First-principles data

At the MACE-MPA-0 (machine-learned potential) level, Zr2NbTiSi4 (zirconium niobium titanium silicide) [Pm] shows a bulk modulus of 160 GPa.